Simulation summary

Within r2SCAN, a (100)-oriented surface of tetragonal niobium vanadium beryllium boride Nb4V12BeB9 (No. 124) is found to have a surface energy γ of 3.48 J m-2. Within r2SCAN, the (1-10) surface of Li3WO4(OH) (P-1) is found to have a surface energy γ of 0.57 J m-2. Within r2SCAN+rVV10, tetragonal CaB2C2 (No. 127) is found to have a bulk modulus K of 144 GPa. Within r2SCAN, tetragonal sodium tungsten silicide NaWSi2 (No. 139) is found to have an E_form of -0.02 eV atom⁻¹. Within r2SCAN, cubic palladium germanide Pd7Ge (No. 225) is found to have a modulus of rigidity of 40 GPa and an E of 112 GPa. Mn2SiO5 (P-1) (double counting: following, bands: pbesol, kelvin: 600) was studied in PBEsol+DMFT at 600 K, paramagnetic, where its largest long-lived local moment along one axis in paramagnetic DMFT equals 4.85 μ_B and its maximum instantaneous local moment along a single axis (DMFT) equals 4.86 μ_B. Within r2SCAN, tetragonal Co-Ga-Al compound CoGaAl2 (No. 136) is found to have a mean atomic volume of 15.0 Å^3/atom. monoclinic cobalt aluminum sulfide Co2Al2S5 (No. 6) was studied in r2SCAN+rVV10, where its maximum local magnetic moment equals 2.21 μ_B, its magnetisation μ0M equals 0.00 T and its energy of the lowest non-ferromagnetic order relative to the ferromagnetic state equals -176 meV per magnetic atom. Within r2SCAN+U+rVV10, NaFeI4 (I-4) is found to have an E_form of -0.60 eV atom⁻¹. Within r2SCAN, InNb3O6 (P21/c) is found to have a theoretical density of 5.96 g/cc, a formation energy with respect to competing phases of 45 meV per atom, a cohesive energy per atom of 6.34 eV atom⁻¹ and a DOS at the Fermi level of 0.03 per eV per atom. monoclinic nickel tin oxide Ni2SnO5 (No. 9) was studied in r2SCAN+U+rVV10, where its maximum local magnetic moment equals 1.53 μ_B, its magnetisation μ0M equals 0.00 T, its spin polarization ratio at the Fermi energy (absolute value) equals 0.00 % and its energy of the lowest non-ferromagnetic order relative to the ferromagnetic state equals -7 meV per magnetic atom. Within r2SCAN+U, tetragonal potassium manganese vanadium oxide K2MnV2O7 (No. 113) is found to have a modulus of rigidity of 17 GPa and an E of 44 GPa. The (001) surface of Hf2Ti2C3 (C2/m) was studied in r2SCAN, where its work function equals 3.34 eV. monoclinic Fe-Ga-Al compound Fe2Ga3Al5 (No. 7) was studied in r2SCAN, where its magnetization M equals 0.00 μ_B/atom. Within r2SCAN, a (001)-oriented surface of orthorhombic calcium niobium vanadium nitride CaNbV2N5 (No. 63) is found to have a work function of 2.37 eV. Within r2SCAN, tetragonal dicobalt silicide (No. 140) is found to have a modulus of rigidity of 98 GPa and an E of 255 GPa. Experimentally, Co2Si (Pnma) has a Young's modulus of 150 GPa. Within r2SCAN+rVV10, monoclinic AuZn2SbO6 (No. 14) is found to have an E_form of -1.26 eV atom⁻¹. Within r2SCAN+rVV10, KP (P212121) is found to have a bulk modulus K of 23 GPa. Within r2SCAN, BeAlB (F-43m) is found to have a theoretical density of 2.57 g/cc, a formation energy with respect to competing phases of -35 meV per atom, a cohesive energy per atom of 4.62 eV atom⁻¹ and a DOS at the Fermi level of 0.01 per eV per atom. Within r2SCAN, triclinic RbSc3In3NO2F20 (No. 2) is found to have a modulus of rigidity of 19 GPa and an E of 43 GPa. monoclinic Ni2BaSiO6 (No. 11) was studied in r2SCAN+U (remark: the magnetic order is undecided), where its maximum local magnetic moment equals 1.63 μ_B, its magnetisation μ0M equals 0.09 T and its energy of the lowest non-ferromagnetic order relative to the ferromagnetic state equals -46 meV per magnetic atom. Within r2SCAN+rVV10, MnRh2O5H (P-6m2) is found to have a mean atomic volume of 9.8 Å^3/atom. cubic Pd-Pt-Cu compound PdPtCu2 (No. 225) was studied in r2SCAN, where its bulk modulus K equals 195 GPa. Within r2SCAN, hexagonal niobium manganese aluminum carbide NbMn2AlC2 (No. 194) is found to have a magnetization M of 0.00 μ_B/atom. monoclinic Cr-Au-Al compound CrAuAl2 (No. 6) was studied in r2SCAN, where its theoretical density equals 8.14 g/cc, its formation energy with respect to competing phases equals 127 meV per atom, its cohesive energy per atom equals 3.76 eV atom⁻¹ and its DOS at the Fermi level equals 0.31 per eV per atom. orthorhombic calcium magnesium rhodium oxide CaMgRh2O5 (No. 58) was studied in r2SCAN, where its magnetization M equals 0.00 μ_B/atom. β-Si3N4 (P63/m) was studied in HSE06, where its computed smallest direct gap equals 6.00 eV. In the lab, Si3N4 (γ, spinel, Fd-3m) shows a band gap of 5.05 eV (direct). Within r2SCAN+DMFT at 600 K with J = 1 eV and a fixed double counting, paramagnetic, CsCl-type MnV (j: 1.0, double counting: fixed, bands: r2scan, kelvin: 600) is found to have a DMFT spectral gap in the paramagnetic state of 0.0 eV, a m*/m_DFT from DMFT of 1.35, a largest long-lived local moment along one axis in paramagnetic DMFT of 0.21 μ_B and a maximum instantaneous local moment along a single axis (DMFT) of 2.09 μ_B. Within r2SCAN, rhombohedral beryllium manganese sulfide BeMnS2 (No. 160) is found to have a magnetization M of 0.00 μ_B/atom. Within r2SCAN, orthorhombic gadolinium scandate is found to have a theoretical density of 6.65 g/cc, a formation energy with respect to competing phases of -6 meV per atom and a cohesive energy per atom of 7.10 eV atom⁻¹. Measurements on it find a density of 6.638 g/cm³ (perovskite, from unit-cell volume). Within r2SCAN+rVV10, HgBeSe2 (R3m) is found to have an E_form of -0.47 eV atom⁻¹. tetragonal beryllium gallium telluride BeGa2Te2 (No. 141) was studied in r2SCAN, where its E_form equals -0.32 eV atom⁻¹.